Simulation summary

According to RPBE, Zr₄CSb₄ [No. 139] has a density of states within about 0.2 eV of the Fermi level of 0.761 states/eV per atom. At the DFT-LDA level, AuTlAsCl [No. 156] shows a density of states within about 0.2 eV of the Fermi level of 0.562 states/eV per atom. According to DFT-LDA, ZrTi2Zn2Sn2 [Fmmm] (-1% biaxial strain in the (010) plane) (remark: doubtful: the average over energy may be far from the value at the Fermi level itself, and can even change the other way) has a density of states within about 0.2 eV of the Fermi level of 0.686 states/eV per atom. At the GGA-PBEsol level, WCrB₈ [No. 12] (under biaxial strain of +3.6% in the (001) plane) shows a density of states within about 0.2 eV of the Fermi level of 0.135 states/eV per atom. At the GGA-PBEsol level, TiMoCo₄ [No. 216] shows a density of states within about 0.2 eV of the Fermi level of 1.733 states/eV per atom, a spin polarisation near the Fermi level of -3.06 % and a largest spin moment on one atom of 0.149 μB. According to DFT-LDA, CoTaSe₂Te₂ [No. 187] has a density of states within about 0.2 eV of the Fermi level of 0.850 states/eV per atom. At the optB86b-vdW level, VTa₂Si₆ [No. 69] shows a density of states within about 0.2 eV of the Fermi level of 0.340 states/eV per atom. According to GGA-PBEsol, Ag₃NiAl₄ [No. 146] (cell parameters taken from Pt₃NiAl₄) has a density of states within about 0.2 eV of the Fermi level of 0.222 states/eV per atom.